gallium niobate (space group #82) was studied in r²SCAN+rVV10 (remark: doubtful), where its reciprocal of the direction-averaged inverse hole effective mass equals 4.837 mₑ.
Within MACE-MPA-0 (machine-learned potential), Ga2BiSbSe8 (space group #65) is found to have a V/N of 27.2 Å³/atom.
MgHf2Zr (space group P4mm) was studied in WC, where its formation energy from the elements equals 0.02 eV atom⁻¹.
Within HSEsol, Cu2ZnSnSeTe3 (space group Cm) (+1% biaxial strain in the (001) plane) (remark: doubtful) is found to have a calculated lowest direct bandgap of 0.543 eV.
MoIr2 (space group Cmcm) was studied in PBEsol (remark: without LO-TO splitting), where its highest-frequency Γ mode without LO–TO splitting equals 244 cm^-1.
Within MN15-L, CdAlSbSe (space group #160) is found to have a calculated band gap of 1.06 eV.
Ba2Rh (space group #164) (lattice fixed to that of Ba2Au) was studied in PBEsol, where its near-Fermi-level density of states (DOS, window half-width ≈ 0.2 eV) equals 0.765 states/eV per atom, its Fermi-surface average of v_F equals 3.931 10⁵ m/s, its isotropically averaged Drude plasma energy equals 2.750 eV, its ω_p (basal plane) equals 2.778 eV, its c-axis Drude plasma frequency equals 2.692 eV and its direction-averaged ρλ equals 27.35 10⁻¹⁶ Ω m².
SrTa2S5O (space group Cm) was studied in HSE06 (remark: doubtful), where its reciprocal of the direction-averaged inverse hole effective mass equals 0.740 mₑ.